First-principles data

When the vacancy–C complex (V_{O}–C_{O}) in sapphire (aluminium oxide) (net spin moment: 1 μB for charge +3, 0 μB for charge +2) is calculated with DD-r²SCAN (remark: it has rearranged away from the named sites; one charge is never the lowest (negative U)), the transition level above valence band (+3/+2) is 3.33 eV and the transition level below conduction band (+3/+2) is 6.82 eV.

We ran DFT-PBEsol on the band of the symmetric C-H stretch of CH3 bonded to C (the lower in wavenumber of 2 such; one mode per cell) at the reacting site before the step (O)2Hf(NEtMe)2* + H2O → (O)2Hf(NEtMe)(OH)* + HNEtMe (earlier: Hf(NEtMe)4 binds at O-H and loses NEtMe as HNEtMe, then the grafted group loses NEtMe as HNEtMe to another O-H) on amorphous SiO2 with 4.1 OH per nm² (1.5 nm² cell) (remark: not checked against measurements; one small patch, and a learned potential made the glass; rough, from few k-points) and found that its infrared intensity (per cell, summed over both in-plane directions) is 0.2 km/mol.

When an O atom (bonded to 2 In and 2 Zn; 3.35 Å from the defect) (the lower in coupling of 2 such) at an O vacancy (charge 0; the missing O was bonded to 1 In and 2 Zn; nearest metals Zn at 1.7 Å, In at 1.8 Å, Zn at 2.3 Å, Zn at 3.4 Å and Zn at 3.5 Å) in a-In-Zn-O (cation ratio In:Zn = 1:1) is calculated with HSE06 on r²SCAN geometries (remark: such values missed their lab check; a learned potential made the glass; the structure isn't a minimum in HSE06), the quadrupole coupling C_Q of ¹⁷O is -1.31 MHz.

We ran DFT-HSE06 on the Li–Li complex (Li_{Zn}–Li_{Zn}) in wurtzite zinc monoxide (charge -1, spin 1/2, about C1 symmetry, nucleus: Zn with 4 O at 1.95 to 1.98 Å, 1.98 Å from the atom with the most spin) and found that its quadrupole coupling eQVzz/h of ⁶⁷Zn is 11.3 MHz, its field-gradient asymmetry η is 0.34, its net spin on the atom (in its Voronoi cell) is 0.006 electrons, its net s spin on the atom (in its PAW sphere) is -0.005 electrons, its net p spin on the atom (in its PAW sphere) is -0.007 electrons and its net d spin on the atom (in its PAW sphere) is 0.018 electrons.

When a V_O–Cl complex near the SiO2/polar GaN interface (Ga-face (0001) GaN/a-SiO2 interface 1, 0.7 Å into the SiO2) is calculated with HISS (remark: one site in one model; a metastable level in HSE06; the same calculation in HSE06 missed its lab check), the transition level above valence band of GaN (+1/0) is 3.51 eV.

We ran r²SCAN+rVV10 on rescaled PBEsol geometries on the A step (close-packed, with a square microfacet) on the (111) surface of Ni in Fm-3m (unreconstructed, one layer high, from the vicinal (335) surface with terraces 7.8 Å wide) (remark: this method missed its lab check) and found that its step formation energy per period is 472 meV and its step formation energy per length is 192.5 meV/Å.

We ran DFT-r2SCAN on an O atom (bonded to 2 Ga; to 3 Ga without the defect; 3.97 Å from the defect) at interstitial H (charge -1; as a hydroxyl; nearest metals Ga at 2.4 Å, Ga at 2.6 Å, Ga at 2.6 Å, Ga at 2.7 Å and Ga at 2.8 Å) in Ga2O3 in the amorphous state (remark: such values missed their lab check; a learned potential made the glass; metals trap two of the electrons; includes a lasting rearrangement of the glass) and found that its quadrupole coupling C_Q of ¹⁷O is -4.59 MHz and its field-gradient asymmetry η is 0.61.

We ran rev-vdW-DF2 on substitutional B on one Al site 2.9 Å below the Al-terminated NiAl(100) surface (remark: this method missed its lab check on pure metals; the clean slab may be magnetic) and found that its substitution energy (B taken from gaseous BH3 minus 3/2 H2, Al returned to solid Al) is 0.91 eV.

We ran r²SCAN+rVV10//rev-vdW-DF2 on the surface reaction CH3F* → CH3* + F* over θ-CuAl2(101) (Al/Cu termination) (remark: the same calculation in rev-vdW-DF2 missed its lab check) and found that its activation barrier from the adsorbed reactant is 0.34 eV and its energy of the transition state relative to the gas-phase reactant is 0.11 eV.

When an S atom (in SH; bonded to H, and to Si of the surface) of reacted atomic S (turned into SH (with H from the slab, on Si)) on H/Si(111) (1 ML, one H on each top Si) (adsorbed at an areal density of 0.87/nm²) is calculated with HSE06 ΔSCF on r²SCAN+rVV10 geometries (remark: its lab check passed, but had no case like this; other products may be lower), the core-level S 2p3/2 binding energy (from the vacuum level of the adsorbate-free surface, calibrated to one measured line) is 167.22 eV.

When a Zn atom (bonded to 4 O; 3.49 Å from the defect) at an O vacancy holding one H (charge +1; as H on metal; the missing O was bonded to 4 Zn; nearest metals Zn at 1.9 Å, Zn at 2.0 Å, Zn at 2.1 Å, Zn at 2.7 Å and Zn at 3.4 Å) in a-In-Zn-O (cation ratio In:Zn = 1:3) is calculated with HSE06 on r²SCAN geometries (remark: such values missed their lab check; a learned potential made the glass), the quadrupole coupling C_Q of ⁶⁷Zn is -20.1 MHz.

We ran r²SCAN on HSE06 geometries on the F–C complex (F_{O}–C_{O}) in c-indium sesquioxide (charge 0, spin 1/2, about C1 symmetry, nucleus: In with 5 O at 2.18 to 2.21 Å and 1 C at 2.33 Å, 2.33 Å from the atom with the most spin) (remark: this charge is never the stable one; the isotropic part lacks core polarization) and found that its isotropic ¹¹⁵In hyperfine coupling a is 291 MHz and its axial ¹¹⁵In hyperfine coupling b (A∥ = a + 2b) is 34.1 MHz.

When the band of the symmetric Mo-C stretch of CH3 bonded to three Mo (mixed with the rock of CH3 bonded to three Mo; one mode per cell) at the reacting site after the step GaMe3 → GaMe2* + Me* on clean Mo(110) (lateral cell size 1.1 nm²) is calculated with r²SCAN+rVV10 (remark: such values missed their lab check in r2SCAN+rVV10; the product may have lower forms), the harmonic wavenumber is 423 cm-1 and the harmonic wavenumber with D in place of H is 386 cm-1.

We ran DFT-HSE06 on interstitial Mg (Mg_{i}) diffusion in cubic aluminium arsenide (path: the lowest for long-range travel, charge +2) (remark: not checked against measurements) and found that its migration barrier is 1.04 eV, its migration volume (positive if pressure raises the barrier) is 3.0 Å³, its slope of the migration barrier with tensile biaxial strain in the (001) plane is -15 meV/%, its slope of the migration barrier with tensile strain under uniaxial stress along [110] (minimum over orientations) is -25 meV/% and its slope of the migration barrier with tensile strain under uniaxial stress along [110] (maximum over orientations) is 10 meV/%.

We ran optB86b-vdW on a bilayer of PtSSe (S-Pt-Se from the bottom) on GaS in AbbA AbC stacking (sites lettered from the bottom, anions in capitals, strained to a common lattice) (remark: not checked against measurements) and found that its electrostatic potential step (vacuum above minus below) is 639.1 mV.

When an O atom (bonded to 2 In and 2 Zn at 1.99 to 2.20 Å) in amorphous In-Zn oxide (In:Zn = 1:2) (defect-free, quenched sample 5) is calculated with LAK on r²SCAN geometries (remark: such values missed their lab check; a learned potential made the glass), the quadrupole coupling C_Q of ¹⁷O is -1.96 MHz.

We ran B3LYP-D4/C-PCM on the first transition state in the aqueous cleavage of the Si-Si bond of Si(OH)3-Si(SiH3)2GeH3 (a cluster model of SiGe) by HF (3 further explicit waters, etchant at 1 mol/L, associative path; at this point: Si-F forms) and found that its Si-Si distance (bond to the leaving group) is 2.336 Å, its magnitude of the imaginary frequency is 154 cm-1, its Si-F distance (forming bond) is 2.193 Å and its angle between the forming bond and the bond to the leaving group is 80 degrees.

When Al on Zr's site in ZrSi2 in Cmcm is calculated with DFT-r2SCAN, the Bader charge of Al is 1.78 e, the magnetic moment of Al is 0 μB, the relaxation volume is -1.2 Å³ and the shortest Al-Si distance is 2.62 Å.

We ran DD-r²SCAN on substitutional C on the O site (C_{O}) in hafnium dioxide in Pca2_1 (3-fold Hf-coordinated O site, mean distance 2.10 Å, total magnetic moment 1 μB for q = +1 and 0 μB for q = 0, metastable configuration for q = +1) and found that its mass-weighted displacement ΔQ between the charge states (+1/0) is 3.04 amu^½ Å and its largest displacement of an atom between the charge states (+1/0) is 0.14 Å.

We ran r²SCAN-D4//ωB97X-D3(BJ) on the gas-phase dissociative electron attachment e⁻ + V(NtBu)I3 → V(NtBu)I2⁻ + I (remark: not checked against measurements; the double hybrid and the other functionals disagree) and found that its thermochemical threshold energy at 0 K is 0.15 eV.

We ran DFT-r2SCAN on B on Ga's site next to interstitial N in wurtzite GaN in P63mc (charge -1, Cs symmetry, local vibrational mode: the highest of 10, shared by the defect's N and B) and found that its harmonic wavenumber is 1241 cm-1, its harmonic wavenumber (¹⁰B in place of ¹¹B at the defect's B) is 1263 cm-1, its harmonic wavenumber (¹⁵N in place of ¹⁴N at the defect's N) is 1218 cm-1 and its harmonic wavenumber (¹⁵N in place of ¹⁴N at an N 1.48 Å from the defect's N) is 1238 cm-1.

When F loss from SiFI3* to give SiI3* and F* on the Si-terminated (10-11) facet of hexagonal-phase MoSi2 is calculated with RPBE//rev-vdW-DF2 (remark: not checked against measurements; the surface itself rearranges; an adsorbate has partly split), the reaction energy (each species adsorbed separately) is -0.35 eV.

We ran DFT-r2SCAN on an extra V atom in amorphous Cu50Zr50 (relaxed from the largest voids, mean over sites) (remark: this method missed its lab check; a learned potential made the glass; single hops understate the barrier to diffusion) and found that its barrier of the easiest single hop is 0.67 eV.

When a C atom (bonded to 2 O and C) of intact adsorbed acetic acid on bare Cu2O (111) substrate (adsorbed at an areal density of 0.81/nm²) is calculated with r²SCAN ΔSCF on r²SCAN+rVV10 geometries (remark: not checked against measurements; another termination may be more stable; the surface is metastable, as it has a lower form; includes a rearrangement of the slab; less sure, as electrons probably drifted into a level that the hole pulls down), the core-level C 1s binding-energy shift (relative to C bonded to 2 O and C in gaseous AcOH) is -1.86 eV and the final-state (screening) part of the C 1s shift (relative to C bonded to 2 O and C in gaseous AcOH) is -3.32 eV.

We ran DFT-PBEsol on monoclinic P21/c HfO2 co-doped with La (6.25%) and Ta (6.25%) on the cation sublattice (lattice-matched to the polar phase's (001) plane under 0% biaxial strain, own minimum-energy orientation, cation disorder from a single Hf28La2Ta2O64 SQS) (remark: not checked against measurements) and found that its energy relative to the polar Pca21 film is -34.6 meV per formula unit.

We ran RPBE ΔSCF on r²SCAN+rVV10 geometries on a C atom (in CH3; bonded to 3 H, and to Au of the surface) of the adsorbed product of the step AlMe3 → AlMe2* + Me* on clean Au(111) (adsorbed at an areal density of 0.86/nm²) (remark: not checked against measurements; the real surface's full reconstruction is left out; the product may have lower forms) and found that its core-level C 1s binding-energy shift (relative to C bonded to 3 H and Al in gaseous AlMe3, after adding the adsorbate-free surface's work function) is -1.60 eV.

When substitutional Sn on the Si site at the Si-terminated CoSi2(111)/Ru(0001) coincidence interface (area per solute 0.86 nm², surface cell ratio 7:13, relative rotation 5.2°, residual Ru strain 2% / 2%) is calculated with RPBE (remark: not checked against measurements; an idealized interface, with no sites tried inside the Ru), the segregation energy from a substitutional site in bulk CoSi2 (negative if bound) (most stable site) is -0.55 eV.

We ran optB88-vdW//rev-vdW-DF2 on (CH3)3CNH2* → CH3C(CH2)(CH3)NH2* + H* on acac-precovered Ir(111) (3.1 acac/nm²) (1.61 nm² cell, acac: acetylacetonate) (remark: the same calculation in rev-vdW-DF2 missed its lab check on clean surfaces' barriers; the layer has a lower arrangement that the search missed; the layer rearranges into a higher form than its reference, and a lower one may exist; the search may have missed a lower arrangement of the layer; any barrier to entering the layer is left out) and found that its energy of the transition state relative to the gas-phase reactant is 0.34 eV.

We ran r²SCAN molecular dynamics on one impact of a neutral 25 eV Kr atom on monolayer WSe2 (incident along the normal, aimed at a point 0.1 Å from the highest W atom, on a line that passes 1.84 Å from Se at the top and 1.87 Å from Se at the top, slab at 0 K) (remark: one trajectory, not a mean) and found that its greatest depth of the Kr (below the host's highest atom, negative above it) is -0.37 Å, its closest approach of the projectile to any Se atom is 2.17 Å, its closest approach of the projectile to any W atom is 2.15 Å, its greatest recoil energy of any of the slab's Se atoms is 3.06 eV and its greatest recoil energy of any of the slab's W atoms is 3.08 eV.

We ran r²SCAN+rVV10 on the reaction SiH3Cl(g) → SiH2Cl* + H* (dissociative adsorption) at neighbouring atoms of two dimers in one row (bare Ge and bare Ge) on clean Si(001)-2×1 (2.36 nm² cell) (remark: not checked against measurements) and found that its adsorption energy before reaction (negative if bound) is -0.47 eV.

When an O atom (bonded to 3 In and 1 Ga; 3.45 Å from the defect) at an O vacancy holding one H (charge +1; as H on metal; the missing O was bonded to 2 In, 1 Ga and 1 Zn; nearest metals Ga at 1.7 Å, In at 2.2 Å, In at 2.3 Å, Zn at 2.7 Å and Ga at 3.2 Å) in amorphous multicomponent oxide with In, Ga and Zn cations in a mole ratio of 3:1:1 is calculated with LAK on r²SCAN geometries (remark: such values missed their lab check; a learned potential made the glass; includes a lasting rearrangement of the glass), the quadrupole coupling C_Q of ¹⁷O is -1.78 MHz.

When an O atom (bonded to 2 Si at 1.65 Å with an angle of 134°; 1.5 Å from the defect's centre; 0.9 Å into the amorphous SiO2 from the interface at the Si face (0001) of 4H-SiC) at an O vacancy with added H (charge 0; spin moment 1 μB; 1.6 Å into the amorphous SiO2 from the interface at the Si face (0001) of 4H-SiC) in a stack of nitrogen-containing SiO2 on the ±(0001) surfaces of 4H-SiC is calculated with HSE06 ΔSCF (remark: atoms' shifts narrowly missed their lab check; one small model of the interface; the mean of any spin-split line; a lower structure may be missing), the core-level O 1s binding-energy shift (relative to the same atom without the defect) is -0.09 eV.